First-principles data

* amorphous-phase Ga2O3, quenched sample no. 5, free of defects: HSE06 ΔSCF on r²SCAN geometries (remark: such values missed their lab check; a learned potential made the glass) Δ[E_B(O 1s) − E_B(Ga 2p)] (mean binding energies, relative to crystalline β-Ga2O3) -0.07 eV